First-principles data

When the chromium rhodium germanide CrRh4Ge2 (space group No. 166) is calculated with r2SCAN, the NN Rh–Ge separation is 2.48 Å and the NN Cr–Rh separation is 2.54 Å. We ran r2SCAN on the calcium tin iridium oxide CaSnIrO6 (space group No. 163) and found that its NN Ir–O separation is 1.93 Å, its NN Sn–O separation is 2.07 Å and its NN Ca–O separation is 2.38 Å. We ran r2SCAN on Y4ZnN2S (space group No. 187) and found that its NN Y–N separation is 2.40 Å, its NN Y–S separation is 2.80 Å and its NN Y–Zn separation is 3.02 Å. We ran r2SCAN on intermetallic Nb6PtGa (space group No. 200) and found that its Nb–Nb nearest-neighbor distance is 2.55 Å, its NN Nb–Pt separation is 2.88 Å and its NN Nb–Ga separation is 2.90 Å. We ran r2SCAN on SrLaMg2Ni (space group P4/mmm) and found that its NN La–Ni separation is 2.54 Å, its NN Mg–Ni separation is 2.65 Å and its NN Sr–Mg separation is 3.67 Å. We ran r2SCAN on the iron uranium selenide FeU2Se5 (space group No. 15) and found that its NN Fe–Se separation is 2.60 Å and its NN U–Se separation is 2.79 Å. When CaC (calcium monocarbide) (space group No. 123) is calculated with r2SCAN, the C–C nearest-neighbor distance is 1.28 Å and the NN Ca–C separation is 2.48 Å. When RbPtNpS3 (space group Cmcm) is calculated with r²SCAN+rVV10, the NN Pt–S separation is 2.36 Å, the NN Np–S separation is 2.72 Å and the NN Rb–S separation is 3.31 Å. When In2Ti6Si2O(PO4)12 (space group R-3) is calculated with r2SCAN, the NN P–O separation is 1.50 Å, the NN Si–O separation is 1.60 Å, the NN Ti–O separation is 1.83 Å and the NN In–O separation is 2.08 Å. We ran r2SCAN on PdAgZn5 (space group Imma) and found that its Zn–Zn nearest-neighbor distance is 2.59 Å, its NN Pd–Zn separation is 2.61 Å and its NN Ag–Zn separation is 2.63 Å. We ran r²SCAN+U on Mn3OF5 (space group No. 12) and found that its NN Mn–O separation is 1.92 Å and its NN Mn–F separation is 2.04 Å. We ran r²SCAN+U+rVV10 on the zinc iron iodide ZnFeI4 (space group No. 82) and found that its NN Zn–I separation is 2.62 Å and its NN Fe–I separation is 2.66 Å. We ran r2SCAN on Np(PO4)F (space group C2/m) and found that its NN P–O separation is 1.52 Å, its NN Np–O separation is 2.21 Å and its NN Np–F separation is 2.24 Å. We ran r2SCAN on CsLuP2O7 (space group No. 14) and found that its NN P–O separation is 1.50 Å, its NN Lu–O separation is 2.16 Å and its NN Cs–O separation is 3.08 Å. We ran r2SCAN on the manganese iron silicide Mn2FeSi (space group No. 216) and found that its NN Fe–Si separation is 2.45 Å, its NN Mn–Fe separation is 2.45 Å and its Mn–Mn nearest-neighbor distance is 2.45 Å. We ran r2SCAN on intermetallic FeNiPtCu (space group No. 119) and found that its NN Fe–Ni separation is 2.58 Å, its NN Fe–Pt separation is 2.58 Å and its NN Ni–Cu separation is 2.58 Å. When PuCdPN (space group No. 166) is calculated with r2SCAN, the NN Pu–N separation is 2.14 Å and the NN Cd–P separation is 2.52 Å. When the strontium indium aluminum selenide Sr2InAlSe5 (space group No. 36) is calculated with r²SCAN+rVV10, the NN Al–Se separation is 2.34 Å, the NN In–Se separation is 2.61 Å and the NN Sr–Se separation is 3.09 Å. When the scandium platinum germanide ScPt7Ge2 (space group No. 139) is calculated with r2SCAN, the NN Pt–Ge separation is 2.50 Å, the Pt–Pt nearest-neighbor distance is 2.83 Å and the NN Sc–Pt separation is 2.83 Å. We ran r2SCAN on intermetallic TiMn4Al3 (space group No. 123) and found that its NN Mn–Al separation is 2.63 Å and its NN Ti–Mn separation is 2.65 Å. We ran r²SCAN+rVV10 on Tl2UPuSe4 (space group P2/m) and found that its NN U–Se separation is 2.93 Å, its NN Pu–Se separation is 2.94 Å and its NN Tl–Se separation is 3.31 Å. When In5I4Cl (space group No. 79) is calculated with r²SCAN+rVV10, the NN In–Cl separation is 2.71 Å and the NN In–I separation is 3.33 Å. We ran r2SCAN on intermetallic Sr2Pd12Cu5 (space group No. 166) and found that its Cu–Cu nearest-neighbor distance is 2.45 Å, its NN Pd–Cu separation is 2.55 Å and its NN Sr–Pd separation is 3.22 Å. When CuSbSe2 (copper antimony diselenide) (space group No. 8) is calculated with r²SCAN+rVV10, the NN Cu–Se separation is 2.33 Å and the NN Sb–Se separation is 2.56 Å.